Simulation summary

Calculations on GeSiN2O [P21] (-0.75% biaxial strain in the (010) plane) with MACE-MPA-0 (machine-learned potential) yield a strain-induced change in total energy of 1.004 meV/atom and an average of the two in-plane principal stresses (tension taken as positive) of -1.643 GPa.
Calculations on orthorhombic C1 Ge3 Si2 [Imm2, no. 44] with SevenNet-0 (machine-learned potential) yield a volume of 17.7 Å³ per atom.
With PET-MAD-S 1.6 (machine-learned potential), we obtain for tetragonal Br2 Cl1 Cs1 Pb1 [P4/mmm, no. 123] (-1% biaxial strain in the (110) plane) a strain-induced change in total energy of 0.882 meV/atom and an average of the two in-plane principal stresses (tension taken as positive) of -0.357 GPa.
Calculations on monoclinic Ge1 Pd1 Pt2 Si3 Ti1 [Pm, no. 6] (-1.5% uniaxial strain along [001]) with PBEsol yield a volume of 15.3 Å³ per atom.
Calculations on orthorhombic Cu3 Rh1 [Cmmm, no. 65] with PBEsol yield a volume of 12.0 Å³ per atom.
Calculations on cubic Al7 Ni3 [Im-3m, no. 229] with PBE (remark: doubtful: it includes the strain energy of another functional's geometry) yield a ΔH_f of -0.44 eV atom⁻¹.
With PBEsol, we obtain for tetragonal Hf1 O6 Pb2 Ti1 [I4mm, no. 107] (remark: without LO-TO splitting) a highest-frequency Γ mode without LO–TO splitting of 813 cm⁻¹.
Calculations on inverse spinel MgGa2O4 [Imma] (+2.25% uniaxial strain along [001]) with HSE06@PBE yield a computed direct band gap of 4.311 eV.
Calculations on monoclinic ordered In1.5Al0.5O3 [Cm, no. 8] (at 4 GPa) with PBE yield a volume of 12.8 Å³ per atom.
Calculations on BaB6 [Pm-3m] with LAK yield a lowest q = 0 optical phonon frequency ν_opt (minus sign if imaginary) of 189.1 cm⁻¹.
With PBE+U, we obtain for monoclinic Co1 F6 Li1 Na2 [P2_1/c, no. 14] a ΔH_f of -2.77 eV atom⁻¹.
Calculations on ReSnSe4 [P-6m2] with PBE+D3(BJ) yield a crystallographic density D_x of 7.715 g/cm3, a mean nearest-neighbour distance of 2.635 Å, a cell parameter a of 3.570 Å, a length of lattice vector c of 12.11 Å and an average Re-site bond length (6 nearest neighbors) of 2.555 Å.